First-principles data

Formula & Space group & Method & Crystal density [g/cc] & E$_{compound}$ − E$_{competing}$ phases [meV/atom] & Cohesive energy E$_c$ [eV/atom] & observed \\
\hline
AgIn$_2$S$_3$I & Cm & r²SCAN+rVV10 & 4.82 & 48 & 3.33 & - \\
Ag2GeS3 & Cmc21 & r2SCAN meta-GGA & 4.76 & 0 & 3.38 & density = 4.828 g/cm³ (orthorhombic, calculated from lattice parameters, X-ray) \\